compound; symmetry; case; method; result
tetragonal Ba₂Au₃SnGe₄; P4̄m2; 119Sn Mössbauer parameters; r²SCAN; "δIS (Sn, rel. to CaSnO₃ or SnO₂) 2.39 mm/s; quadrupole splitting ΔEQ of Sn 1.41 mm/s; principal component of the electric field gradient at the tin site -17.1 ×10²¹ V/m²; quadrupole asymmetry parameter for tin 0.00"
monoclinic Cu₃(TeO₃)₂Cl₂; C2/m; -; HSE06; "calculated min. direct gap 3.40 eV; calculated band-gap energy (incl. SOC) 3.18 eV"
LiZrPd; P4/nmm; -; r²SCAN; "average Bader volume of Li 3.8 Å^3; average Bader volume of Zr 17.3 Å^3; average Bader volume of Pd 31.0 Å^3"
monoclinic La₂PtGa; P2₁/m; -; r²SCAN; "CIE 1976 lightness 77; a* (CIELAB colour) 1; CIE b* 11; C* 11"
orthorhombic RbTlPdBr₄; Pmmm; -; r2SCAN+rVV10; "principal component of the electric field gradient at the bromine site 35.0 ×10²¹ V/m²; quadrupole asymmetry parameter for bromine 0.12; absolute value of the nuclear quadrupole coupling constant of bromine 261 MHz; highest pure quadrupole resonance frequency of bromine 131 MHz"
monoclinic K₂CdP₂O₇; C2/c; -; r²SCAN; "mean Bader effective charge QB of K 0.88 e; mean Bader effective charge QB of Cd 1.47 e; mean Bader effective charge QB of P 3.85 e; mean Bader effective charge QB of O -1.56 e"
orthorhombic Hf₂SeS₂; Immm; -; r²SCAN; DOS at the Fermi level 0.40 per eV per atom
Sr(PF6)2; P-4m2; -; r2SCAN+rVV10 shifted to the HSE06 gap; "n∞ 1.36; electronic dielectric constant 1.86; real part of the complex refractive index at 589 nm 1.37; zero-frequency electronic birefringence Δn(0) 0.002; birefringence at a wavelength of 589 nm 0.002; Abbe coefficient 140"
KCaInSe3; Cmcm; -; r2SCAN+rVV10; "principal component of the electric field gradient at the potassium site 0.48 ×10²¹ V/m²; quadrupole asymmetry parameter for potassium 0.13; absolute value of the nuclear quadrupole coupling constant of potassium 0.706 MHz; highest pure quadrupole resonance frequency of potassium 0.354 MHz; principal component of the electric field gradient at the calcium site 2.16 ×10²¹ V/m²; quadrupole asymmetry parameter for calcium 0.02"
KTiSnCl6; C2/c; -; r2SCAN+U+rVV10; "calculated min. direct gap 1.65 eV; calculated band-gap energy (incl. SOC) 1.57 eV"
orthorhombic RuZn₂Al; Immm; -; r²SCAN; "ε1 at 633 nm 8.3; imaginary part of the dielectric function at 633 nm 18"
monoclinic Y₆Cu₂C; P2₁/c; -; r²SCAN; "average Bader volume of Y 20.4 Å^3; average Bader volume of Cu 37.0 Å^3; average Bader volume of C 19.9 Å^3"
orthorhombic InTe₂O₅F; C222₁; -; r²SCAN; "band-gap shift per unit pressure -4.3 meV/GPa; calculated volume deformation potential of the band gap aV 0.18 eV; calculated dE_g^dir/d ln V -0.27 eV; B 40.9 GPa"
cubic AgCr₂Se₄; Fd3̄m; -; r²SCAN; "elastic modulus c11 87.4 GPa; elastic modulus c12 64.0 GPa; elastic modulus c44 19.0 GPa"
tetragonal La₅Sc₄Ge₄; I4/m; -; r²SCAN; ΔHf -0.7 eV atom⁻¹
orthorhombic Nb₁₂Au₃Al; Pmmm; -; r²SCAN; "spectral width of the indefinite-permittivity range 0.00 eV; ⟨ε2^inter⟩ (800–2500 nm) 68"